Computed values

Q: What does r2SCAN+rVV10 give for C2 Cl5 Gd4 (Immm)?
A: The average volume per atom is 21.4 Å³ per atom.

Task: estimate the HSE result for Dy2CoTcO6 (P21/c).
Answer: density 8.27 g/cc

Q: What does r²SCAN give for B2 Ca5 Mg1 N6 (Cmmm)?
A: The density is 2.80 g/cc and the cohesive energy is 5.00 eV per atom.

Q: What does AFQMC on cohesion (against r2SCAN) give for B1 Be1 C1 N3 (P2_1)?
A: The AFQMC correction to the cohesive energy is -0.09 eV per atom.